The bound C–vacancy pair, with the vacancy on the Si site, in hexagonal tantalum disilicide (P6$_{2}$22, no. 180) (C coordination: 5 Si + 5 Ta) was studied in r2SCAN+rVV10 on rescaled r2SCAN geometries (remark: not checked against measurements), where its binding energy E$_{b}$ between the vacancy and the C interstitial (zero-point vibrations omitted, positive if binding is favourable) equals 2.13 eV and its energy released when the vacancy captures an interstitial C atom (positive if exothermic, with r²SCAN zero-point correction) equals 2.22 eV.